RPBE predicts that one adsorbed Cl atom on an Ag(111) substrate (remark: the same calculation in r2SCAN+rVV10 missed its lab check on barriers) has an adatom migration barrier for hopping in the most favorable direction of 0.053 eV.

RPBE//rev-vdW-DF2 predicts that H2 on I/Ir(111) at an I precoverage of 6.8 atoms/nm² (lateral cell area: 1.03 nm²) (remark: a rough estimate, and no saddle) has a penetration energy of the molecule through the preadsorbed layer vs. gas phase of 0.86 eV.

CCSD(T) with measured sublimation enthalpies predicts that the reaction RhCp(CO)2(g) + 17/6 H2(g) → Rh(s) + 2/3 CpH(g) + 2 CO(g) + 5/3 CH4(g) has a reaction enthalpy at 298 K of -1.05 eV.

PBEsol ΔSCF on r2SCAN geometries gives an O atom (bonded to 3 Al at 1.75 to 1.83 Å; 3.3 Å into the amorphous Al2O3 from the electrode's outer plane) in a stack of W(110)/a-Al2O3/W(110) MIM structure with 6.2 added oxygen atoms per nm² (remark: atoms' shifts narrowly missed their lab check; one small model of the interface; the stack has a lower, rebuilt form; the shift's zero is unsure by a few tenths of an eV) an O 1s peak shift toward higher binding energy from the average position in a-Al2O3 at 3 to 5.5 Å from the metal surface of -0.02 eV, an initial-state contribution to the O 1s core-level shift relative to the mean line in the amorphous Al2O3 at 3 to 5.5 Å from the metal of 0.20 eV and a final-state (relaxation) component of the O 1s chemical shift referenced to the mean peak position in amorphous Al2O3 at 3 to 5.5 Å from the metal of -0.22 eV.

LAK on r2SCAN+rVV10 geometries gives 2H-MoSe2 (P63/mmc) with As on 1% of the Se sites (3.2×10²⁰ cm⁻³) (bulk layered crystal, periodic array of neutral dopants, at the undoped r2SCAN+rVV10 lattice, no spin-orbit coupling) (remark: the same calculation in HSE06 missed its lab check) a calculated Δ(EC − EV) of the pristine host with the same density p of jellium-compensated holes of 0.001 eV, a conductivity effective mass of the undoped host with an equal hole concentration in jellium of 0.945 mₑ and an unscreened plasma energy of the undoped host at the same hole concentration with a jellium background of 0.686 eV.

PBEsol ΔSCF on r2SCAN+rVV10 geometries predicts that a C atom (in C8H20HfN2; bonded to 3 H and C; one of 4 alike) of the adsorbed product of the step O-H* + O-Hf(NEt2)3* → (O)2Hf(NEt2)2* + HNEt2 (earlier: Hf(NEt2)4 binds at O-H and loses NEt2 as HNEt2) on surface-hydroxylated m-HfO2(-111) (2.3 OH_t and 2.3 OH_br per nm²) (adsorbed at an areal density of 0.76/nm²) (remark: not checked against measurements; the product may have lower forms) has a core-level C 1s binding-energy shift (relative to C bonded to 3 H and C in gaseous Hf(NEt2)4) of -0.16 eV.

RPBE gives the Pd3Si-terminated Fe2P-type Pd2Si(0001) / 7 atomic planes of N-terminated rock-salt TiN(111) / Pd3Si-terminated Fe2P-type Pd2Si(0001) junction (listed from the bottom up, matched at 3:13:3 surface cells, strained by up to 2.6%, each crystal's close-packed rows turned from the last one's by 7° then 7°, the two leads twinned) (remark: the same calculation in r2SCAN missed its lab check; an idealized interface) a Wad between TiN and the overlying Pd2Si of 0.73 J/m2.

HSE06-D3(BJ)//r2SCAN+rVV10 predicts that the etch step (*O)2Si(OH)2 + H2O(g) + H2O(g) → (*O)Si(OH)3 + *OH + H2O(g) (H2O breaking the Si-O back bond, with a second H2O as the proton's relay; once the site has reacted with 1 H2O) on amorphous SiO2 slab terminated with OH at an areal density of 4.1 nm⁻² (reacting Si initially has O nearest neighbors at 1.62, 1.63, 1.63 and 1.64 Å and loses its bond to the one at 1.63 Å, 1.45 nm² cell) (remark: not checked against measurements; one patch of a glass that a learned potential made; one site of one small amorphous model; the surface is metastable, as it has a lower form) has an E_coads (both molecules before reaction, negative when bound) of -1.35 eV, a reaction energy from separated reactants to separated products of -0.41 eV, a reaction energy from separated reactants to separated products at the most favorable site found of -0.57 eV, a final-state energy relative to the separated reactants (products still adsorbed) of -0.94 eV and a desorption energy of the gas-phase product of 0.54 eV.

PBEsol (partly with r2SCAN force constants) + T-matrix and Boltzmann transport predicts that the hydrogen interstitial (H_i) in α-Ga2O3 [#167] (charge state +1, free-carrier scattering neglected, defect concentration 1 × 10²⁰ cm⁻³, directionally averaged) (remark: the same calculation in r2SCAN missed its lab check on dopants that give free carriers; the defect's scattering is probably a little low) has a lattice thermal conductivity κL at 200 K of 23.7 W/(m·K), a lattice thermal conductivity κL at 400 K of 10.4 W/(m·K) and a lattice thermal conductivity κL at 600 K of 6.88 W/(m·K).

PBE0-D3(BJ)//ωB97X-D3(BJ) gives the gas-phase dissociative ionization e⁻ + FeCpH → FeCp⁺ + H + 2 e⁻ (remark: not checked against measurements) a thermodynamic threshold (T = 0 K) of 9.63 eV.

ωB97M-V//ωB97X-D3(BJ) predicts that gaseous IrCl(NH2)⁺ (cation of: amidochloroiridium) has a GS spin multiplicity of 3.

r²SCAN predicts that glide on (111) with slip vector 1/2[1-10] in ZrC [#225] (remark: not checked against measurements) has an unstable stacking fault energy γ_usf with relaxation only normal to the slip plane of 3285 mJ/m², a position of the unstable stacking fault as a fraction of the slip vector (normal relaxation only) of 0.5 and a peak restoring shear stress from the GSFE curve, normal-only relaxation of 30.88 GPa.

RPBE//rev-vdW-DF2 predicts that the reaction Co(CO)3(NO)* → Co(CO)3* + NO* on Si-terminated CoSi2(111) precovered with 3.6 CO per nm² (lateral cell area: 1.12 nm²) (remark: the path may rise further; only an estimate, as no saddle converged) has an apparent activation energy relative to the gas-phase reactant of 1.64 eV.

harmonic transition-state theory on RPBE//rev-vdW-DF2 gives TiF* + H* → Ti* + HF* on an Al-terminated Al3Ti(110) slab (remark: a lower minimum lies just before the saddle) a log10 k_fwd (s⁻¹ per site, unit coverages) at 200 °C of -10.8, a log10 k_fwd (s⁻¹ per site, unit coverages) at 300 °C of -6.5 and a log10 k_fwd (s⁻¹ per site, unit coverages) at 400 °C of -3.5.

ωB97M-V/SMD//B3LYP-D4 gives Ge–Si bond oxidation in Ge(SiH3)2F-SiH3 (SiGe cluster model) by aqueous H2O2 (explicit solvation by 3 extra waters, 1 molar etchant, oxidation in more than one elementary step) (remark: this method missed its lab check) a relative Gibbs energy of the pre-reactive complex (25 °C, separated reactants as zero) of 22.5 kJ/mol, a G(TS1) − ΣG(isolated reactants) at 25 °C (Si–O bond formation and 2 H transfers) of 88.9 kJ/mol, a Gibbs energy change on forming the intermediate (bond not yet broken) from the isolated reactants at 25 °C of 84.3 kJ/mol, a Gibbs energy of the second transition state relative to the separated reactants (Ge-O forms, Ge-Si breaks, O-O breaks and 2 H transfers, 25 °C) of 102.9 kJ/mol and a Gibbs free energy of the product complex relative to the separated reactants at 25 °C of -422.1 kJ/mol.

rev-vdW-DF2 predicts that CH3OH(a) → CH2OH(a) + H(a) on the Al-terminated (110) face of Al3Ta (remark: this method missed its lab check) has an ETS − EIS, with the adsorbed reactant as initial state of 1.63 eV and an apparent activation energy relative to the gas-phase reactant of 0.89 eV.

HSE06 predicts that a Si dangling bond back-bonded to three O atoms near the interface of SiO2 on Si0.75Ge0.25(001) strained to Si (3.6 angstroms inside the SiO2 (amorphous) from interface 2) (remark: one site in one model; this method missed its lab check) has an isotropic 29Si hyperfine parameter at the most spin-polarized atom in charge state 0 of -1169.2 MHz.

r2SCAN+rVV10 gives a Cl atom (bonded to Al and 2 Ni of the surface) of reacted SOCl2 (split into OS (on Al and Ni) and 2 × Cl (on Al and Ni)) on clean NiAl(110) (adsorbed at an areal density of 1.08/nm²) (remark: other products may be lower) a r(Cl_ads–Al_surf) of 2.32 Å, a shortest Cl(adsorbate)–Ni(surface) bond length of 2.45 Å, a distance from Cl to the farthest surface Ni atom bonded to it of 2.47 Å and a z coordinate relative to the highest non-hydrogen atom of the slab without adsorbate of 1.7 Å.

r2SCAN-D4/SMD//B3LYP-D4 predicts that the aqueous cleavage of the Si-N bond of Si(NHSiH3)2(OH)-NHSiH3 (a cluster model of silicon nitride) by NH2O⁻ (3 further explicit waters, etchant at 1 mol/L, associative path) (remark: this method missed its lab check; the change with temperature is unreliable; ωB97M-V's Si-N barriers are far below those from measured etch rates) has a per-bond log10 TST rate (rate in s⁻¹) for 1 M etchant at T = 80 °C of 5.4.

r2SCAN+rVV10 predicts that a free-standing (001) film of 6 cation layers cut from polar orthorhombic (Pca21) ZrO2 (polar axis c, 1×2 cell, with 1 × (F⁻ added on the positive face and O replaced by F on the negative face) per 53 Å² cell) (remark: not checked against measurements) has a projection of the mid-slab polar displacement onto its bulk direction, normalized by the bulk magnitude of 54 %, a magnitude of the lateral cation–anion polar displacement at the film's mid-thickness of 0.054 Å and an out-of-plane cation displacement relative to the anions at the slab centre (towards the positive face) of 0.156 Å.

PBEsol ΔSCF on r2SCAN+rVV10 geometries predicts that a Ti atom (in Cl3Ti; bonded to 3 Cl, and to 2 O of the surface) of reacted TiCl4 (split into Cl3Ti (on Al and O) and Cl (on Al)) on clean amorphous Al2O3 surface (adsorbed at an areal density of 0.90/nm²) (remark: its lab check passed, but had no case like this; one small patch, and a learned potential made the glass; its calibration, in a metal, may not carry over; other products may be lower; less sure, as electrons probably drifted into a level that the hole pulls down; less sure for a transition metal in a compound) has a Ti 2p3/2 binding energy (referenced to the vacuum level of the adsorbate-free surface, calibrated to one measured line) of 463.72 eV.

B2GP-PLYP-D3(BJ)//ωB97X-D3(BJ) gives the gas-phase electron-impact dissociative ionization ReO3(OH) + e⁻ → OH⁺ + ReO3 + 2e⁻ (remark: not checked against measurements) a thermodynamic threshold (T = 0 K) of 17.64 eV.

ωB97M-V//ωB97X-D3(BJ) predicts that the gas-phase dissociation BHMeCl⁻ → BHCl + CH3⁻ (remark: not checked against measurements; the ion is at best metastable) has a D(0 K) of 4.22 eV.

DD-PBE0 gives N_O in amorphous In-Zn oxide (In:Zn = 1:1) (O site originally coordinated by two Zn (1.87, 1.95 Å) and one In (2.03 Å), Fermi level at the CBM, referenced to ½N2 and ½O2) (remark: a learned potential made the glass; not checked against measurements, and a related check on crystals missed; one site in one model) a formation energy at charge +1 of 5.26 eV and a formation energy at charge -1 of 3.86 eV.

HSE06 on r2SCAN geometries predicts that an O atom (bonded to 3 In at 2.03 to 2.20 Å) in amorphous In-Ga-Zn oxide (In:Ga:Zn = 4:1:1) (defect-free, quenched sample 3) (remark: such values missed their lab check; a learned potential made the glass) has a ¹⁷O quadrupole coupling C_Q (eQV_zz/h) of 5.14 MHz.

r²SCAN gives the bcc W(110) / 7 atomic planes of N-terminated rock-salt TiN(111) / fcc Cu(111) junction (bottom layer first, near-coincidence cell with 10, 9 and 12 surface unit cells, strain no more than 2.2%, twist angles between neighbouring crystals' close-packed directions θ1 = 0°, θ2 = 29°) (remark: an idealized interface) a Bader charge transfer per unit area, bottom W (positive when this W donates electrons) of 10.9 e/nm², a Bader charge per area on the TiN (positive = electron deficit) of -15.3 e/nm² and a net charge per unit area of the top Cu from Bader analysis of 4.4 e/nm².

DD-PBE0 on HSE06 geometries gives the hydrogen interstitial complexed with a vacant nitrogen site (H_i–Va_N) in h-BN (at the measured lattice, charge +1, spin 1/2, about Cs symmetry, nucleus: B with 3 N at 1.44 to 1.49 Å, 2.43 Å from the atom with the most spin, mean of 2 alike) (remark: this charge is never the stable one) an isotropic ¹¹B hyperfine coupling constant of 6.63 MHz, an axial part b of the boron-11 hyperfine tensor (where A∥ = a + 2b) of 0.89 MHz, a CQ(¹¹B) of 3.59 MHz and a Voronoi spin population of the atom of 0.006 electrons.

CCSD(T)//ωB97X-D3(BJ) predicts that the gas-phase dissociative electron attachment e⁻ + InMe2(vinyl) → InMe2⁻ + C2H3 (remark: not checked against measurements) has a thermodynamic threshold (T = 0 K) of 1.79 eV.

r2SCAN+rVV10//rev-vdW-DF2 predicts that the step with initial state cyclo[C(CHC)CHCHCHCH]* and final state CHCHC(CHC)CHCH* on Ni (111) (remark: not checked against measurements) has a ΔrE for separately adsorbed species of 0.56 eV.

rev-vdW-DF2 gives the band of the O-H stretch of OH bonded to Si (one mode per cell) at the reacting site after the step O-H* + HfCl4 → O-HfCl3* + HCl on dimerized Si(100)-(2×1) slab with one Si–OH and one Si–H bond per dimer (all Si–OH on the same side of the row) (A_cell = 1.2 nm²) (remark: the product may have lower forms) a band position (harmonic approximation) of 3655 cm^-1.

LDA on rescaled PBEsol geometries gives a (111) slab of Al [#225] (assuming the surface does not reconstruct) (remark: not checked against measurements) a surface formation energy of 1.0 J/m2. Experimentally, Al (Fm-3m) has a mean surface energy of 0.98 J/m² (solid-vapor surface).

HSE06 ΔSCF predicts that a Ga atom (bonded to 3 As at 2.37 to 2.42 Å; 3.3 Å from the defect's centre; 3.9 Å into the In0.5Ga0.5As from the interface) at an As vacancy (charge +3; 1.9 Å into the In0.5Ga0.5As from the interface) in a stack of Al2O3 on the cation-terminated (001) face of In0.5Ga0.5As (remark: atoms' shifts narrowly missed their lab check; one small model of the interface; the alloy is an ordered stand-in; includes a wider rearrangement of the stack; a bond of the stack has broken) has a Ga 2p binding energy shift with respect to the same atom without the defect of 1.02 eV.